According to r2SCAN+D3(BJ), HfZr2TiSe8 (space group C2/m) has an energy of mixing ΔE_mix (reference states: Hf3TiSe8 and Zr3TiSe8, both in space group R-3m) of 0.422 meV per atom.